First-principles data

Formula & Symmetry & Theory & Result \\
\hline
monoclinic HgIn4Br4 & C2/m, monoclinic & r²SCAN+rVV10 & Hg 5d orbital occupancy per atom 9.9; occupied Hg 5d band center relative to the valence band maximum -6.36 eV; In 5s orbital occupancy per atom 1.8; occupied In 5s band center relative to the valence band maximum -3.20 eV; In 5p orbital occupancy per atom 1.1; Br 4p orbital occupancy per atom 5.3 \\
Tutton salt Cs2Cr(SO4)2·6H2O & - & r²SCAN+U & S 3p orbital occupancy per atom 1.2; occupied S 3p band center relative to the valence band maximum -8.65 eV; O 2p orbital occupancy per atom 4.9; occupied O 2p band center relative to the valence band maximum -6.00 eV \\
Zr5Si2Sb & I4/mcm & r2SCAN meta-GGA & Zr 4d orbital occupancy per atom 3.2; Zr 4d-band center vs. EF (occupied states) -1.60 eV; Si 3p orbital occupancy per atom 2.9; Si 3p-band center vs. EF (occupied states) -2.87 eV; Sb 5s orbital occupancy per atom 1.4; Sb 5s-band center vs. EF (occupied states) -10.10 eV \\
SrHfTe3 & Pnma & r²SCAN+rVV10 & Hf 5d orbital occupancy per atom 2.7; Te 5s orbital occupancy per atom 1.8; Te 5s-band center vs. EF (occupied states) -11.17 eV; Te 5p orbital occupancy per atom 4.8; Te 5p-band center vs. EF (occupied states) -2.75 eV \\
orthorhombic Cs2NaTlBi2 & Ibam, orthorhombic & r²SCAN+rVV10 & Cs 5p orbital occupancy per atom 5.9; occupied Cs 5p band center relative to the valence band maximum -9.71 eV; Tl 6s orbital occupancy per atom 1.4; occupied Tl 6s band center relative to the valence band maximum -6.11 eV; Tl 6p orbital occupancy per atom 1.8; Bi 6s orbital occupancy per atom 1.7 \\
orthorhombic Ba3Si4 & Immm, orthorhombic & r2SCAN meta-GGA & Ba 5p orbital occupancy per atom 6.0; Ba 5p-band center vs. EF (occupied states) -14.04 eV; Si 3p orbital occupancy per atom 3.4; Si 3p-band center vs. EF (occupied states) -3.07 eV \\
cubic Sc2NiAg & Fm-3m, cubic & r2SCAN meta-GGA & Sc 3d orbital occupancy per atom 1.9; Sc 3d-band center vs. EF (occupied states) -1.87 eV; Ni 3d orbital occupancy per atom 8.9; Ni 3d-band center vs. EF (occupied states) -1.86 eV; Ag 4d orbital occupancy per atom 9.7; Ag 4d-band center vs. EF (occupied states) -5.69 eV \\
tetragonal La2Cu4Ga3Sn & P-4m2, tetragonal & r2SCAN meta-GGA & La 5d orbital occupancy per atom 2.2; La 5d-band center vs. EF (occupied states) -2.28 eV; La 4f orbital occupancy per atom 0.2; La 4f-band center vs. EF (occupied states) -1.74 eV; Cu 3d orbital occupancy per atom 9.7; Cu 3d-band center vs. EF (occupied states) -3.23 eV \\
orthorhombic MgTi3N4 & Cmmm, orthorhombic & r2SCAN meta-GGA & Ti 3d orbital occupancy per atom 2.4; Ti 3d-band center vs. EF (occupied states) -4.22 eV; N 2p orbital occupancy per atom 4.3; N 2p-band center vs. EF (occupied states) -4.89 eV \\
trigonal Y3NS2 & P-3m1, trigonal & r2SCAN meta-GGA & Y 4d orbital occupancy per atom 1.8; Y 4d-band center vs. EF (occupied states) -3.63 eV; N 2p orbital occupancy per atom 4.2; N 2p-band center vs. EF (occupied states) -3.77 eV; S 3p orbital occupancy per atom 4.6; S 3p-band center vs. EF (occupied states) -5.39 eV \\
tetragonal ScZn4 & I4/mmm, tetragonal & r2SCAN meta-GGA & Sc 3d orbital occupancy per atom 2.2; Sc 3d-band center vs. EF (occupied states) -1.56 eV; Zn 3d orbital occupancy per atom 10; Zn 3d-band center vs. EF (occupied states) -7.59 eV \\
orthorhombic CaCo5P3 & Cmcm, orthorhombic & r2SCAN meta-GGA & Co 3d orbital occupancy per atom 7.9; Co 3d-band center vs. EF (occupied states) -2.27 eV; P 3p orbital occupancy per atom 3.9; P 3p-band center vs. EF (occupied states) -5.18 eV \\